formula	functional	remark	energy change of the surface reaction, each species adsorbed on its own [eV]
*SiHF → *SiF + *H on Mo₅Si₃(110) (Si-terminated)	optB88-vdW//rev-vdW-DF2	not checked against measurements	-0.14